Simulation summary

Q: What does LAK give for MgScZr (I4mm)?
A: The enthalpy of formation is -0.06 eV/atom.

Q: What does r2SCAN give for Lu₃Al (Pm3̄m)?
A: The enthalpy of formation is -0.21 eV/atom.

Task: estimate the MS0 result for Sc2AlIn (Fm-3m).
Answer: enthalpy of formation -0.46 eV/atom

Task: estimate the PBEsol result for Fe2IrZn (P4/mmm).
Answer: enthalpy of formation -0.02 eV/atom

Task: estimate the LDA result for LaC (I4̄3m) (remark: doubtful: it includes the strain energy of another functional's geometry).
Answer: enthalpy of formation 0.90 eV/atom

Q: What does PET-MAD-S 1.6 (machine-learned potential) give for FrNa2I2Br (Cm)?
A: The enthalpy of formation is -1.71 eV/atom.

Task: estimate the LDA result for B₅N₂P₂As (Imm2) (remark: doubtful: it includes the strain energy of another functional's geometry).
Answer: enthalpy of formation -0.34 eV/atom

Task: estimate the MS-PBEl result for LaSc₂N (R3̄m).
Answer: enthalpy of formation -0.83 eV/atom

Q: What does PET-MAD-S 1.6 (machine-learned potential) give for ZrSi₅C₄Ge₂ (P3m1)?
A: The enthalpy of formation is 0.13 eV/atom.

Q: What does PET-OMat-S (machine-learned potential) give for ZrTa₃Si₂ (Fmm2)?
A: The enthalpy of formation is -0.59 eV/atom.

Q: What does PBEsol give for MgPd₃Ag₂ (P3̄m1)?
A: The enthalpy of formation is -0.30 eV/atom.

Q: What does HSE06 give for GaAl3N4 (C2/m)?
A: The enthalpy of formation is -1.02 eV/atom.

Q: What does r2SCAN give for NaLaTe₂ (R3̄m)?
A: The enthalpy of formation is -1.67 eV/atom.

Q: What does r2SCAN give for CaCu₂Si (R3̄m)?
A: The enthalpy of formation is -0.33 eV/atom.

Q: What does HSE06 give for ordered Sn₀.₈Ge₀.₂Te (R3̄m) (remark: doubtful: it includes the strain energy of another functional's geometry)?
A: The enthalpy of formation is -0.21 eV/atom.

Q: What does PBEsol give for Ag₂HgSiOTe₃ (Cm)?
A: The enthalpy of formation is -0.30 eV/atom.

Task: estimate the PET-MAD-S 1.6 (machine-learned potential) result for HfPt2Ga (P63/mmc).
Answer: enthalpy of formation -1.08 eV/atom

Task: estimate the PBEsol result for ordered In₀.₅Ga₀.₅Pd (Cmcm).
Answer: enthalpy of formation -0.55 eV/atom

Task: estimate the rVV10 result for NaTaOCl₄ (C2).
Answer: enthalpy of formation -1.99 eV/atom

Task: estimate the LAK result for NbCu₂ (Immm) (remark: doubtful: it includes the strain energy of another functional's geometry).
Answer: enthalpy of formation 0.17 eV/atom

Task: estimate the TPSS result for SrMg3Pd2 (P6/mmm) (remark: doubtful: it includes the strain energy of another functional's geometry).
Answer: enthalpy of formation -0.45 eV/atom

Q: What does PBEsol give for GdGeO (C2/m)?
A: The enthalpy of formation is -2.25 eV/atom.

Task: estimate the r2SCAN result for Sr₂PtRh₃ (R3̄m).
Answer: enthalpy of formation -0.48 eV/atom

Q: What does r2SCAN give for NaTaN₂ (I4̄2d)?
A: The enthalpy of formation is -1.12 eV/atom.

Q: What does vdW-DF-cx give for PbSnSTe (P2₁/m)?
A: The enthalpy of formation is -0.47 eV/atom.

Task: estimate the PBEsol result for ordered Zn₀.₂₅Cd₀.₇₅O (P4̄3m).
Answer: enthalpy of formation -1.12 eV/atom

Task: estimate the BEEF-vdW result for Pt₄Pd₆LiNi (I4/mmm).
Answer: enthalpy of formation -0.09 eV/atom

Task: estimate the LAK result for Ir2CuAl (P4/mmm).
Answer: enthalpy of formation -0.45 eV/atom

Task: estimate the MS-B86bl result for Sr₂CaAu (P4mm).
Answer: enthalpy of formation -0.35 eV/atom

Q: What does r2SCAN+SOC give for CaYSe₂ (R3̄m)?
A: The enthalpy of formation is -2.16 eV/atom.

Task: estimate the PBEsol result for Hf₃P₄ (I4̄3d).
Answer: enthalpy of formation -1.09 eV/atom

Task: estimate the MS1 result for LaPtSn₂Si (I4mm).
Answer: enthalpy of formation -0.72 eV/atom